Simulation summary

compound; case; functional; remark; result
bare Mo(110); P atom (bonded to 3 O and C) of intact adsorbed BuPO3H2, coverage 0.65 per nm²; r2SCAN ΔSCF on r2SCAN+rVV10 geometries; not checked against measurements; "core-level P 2p3/2 binding-energy shift (relative to P bonded to 3 O and C in gaseous BuPO3H2, after adding the adsorbate-free surface's work function) -0.18 eV; initial-state part of the P 2p3/2 shift (relative to P bonded to 3 O and C in gaseous BuPO3H2, after adding the adsorbate-free surface's work function) 2.13 eV; final-state (screening) part of the P 2p3/2 shift (relative to P bonded to 3 O and C in gaseous BuPO3H2, after adding the adsorbate-free surface's work function) -2.31 eV"
bare (110)-oriented tungsten surface; P atom (bonded to 4 W of the surface) of reacted PCl3 (split into P (on W) and 3 × Cl (on W)), coverage 0.88 × 10¹⁴ cm⁻²; RPBE ΔSCF on r2SCAN+rVV10 geometries; "not checked against measurements; other products may be lower"; XPS chemical shift of P 2p3/2 vs. P bonded to 3 Cl in PCl3(g) (adsorbate-free surface work function added) -6.69 eV
pristine p(2×2)-reconstructed Ge(100) with buckled dimers; "P atom (in Cl2P; bonded to 2 Cl, and to Ge of the surface) of reacted PCl3 (split into Cl2P (on Ge) and Cl (on Ge)), coverage 0.78 × 10¹⁴ cm⁻²"; HSE06 ΔSCF on r2SCAN+rVV10 geometries; "not checked against measurements; other products may be lower; less sure, as electrons probably drifted into a level that the hole pulls down"; P 2p3/2 binding energy shift relative to P bonded to 3 Cl in gas-phase PCl3 -3.81 eV
hydroxylated anatase TiO2(001), with 4.7 terminal OH per nm²; P atom (bonded to 3 O and C) of intact adsorbed BuPO3H2, coverage 0.78 per nm²; PBEsol ΔSCF on r2SCAN+rVV10 geometries; "not checked against measurements; the real surface's full reconstruction is left out"; core-level P 2p3/2 binding-energy shift (relative to P bonded to 3 O and C in gaseous BuPO3H2) -0.19 eV
amorphous Al2O3 with 7.2 OH per nm²; P atom (bonded to 3 O and C) of intact adsorbed BuPO3H2, coverage 0.45 per nm²; HSE06 ΔSCF on r2SCAN+rVV10 geometries; "not checked against measurements; one small patch, and a learned potential made the glass; the surface is metastable, as it has a lower form"; core-level P 2p3/2 binding-energy shift (relative to P bonded to 3 O and C in gaseous BuPO3H2) -0.06 eV
bare monoclinic ZrO2(-111); "P atom (in Cl2P; bonded to 2 Cl, and to O of the surface) of reacted PCl3 (split into Cl2P (on O and Zr) and Cl (on Zr)), coverage 0.75 per nm²"; HSE06 ΔSCF on r2SCAN+rVV10 geometries; "not checked against measurements; other products may be lower"; P 2p3/2 binding energy shift relative to P bonded to 3 Cl in gas-phase PCl3 -1.32 eV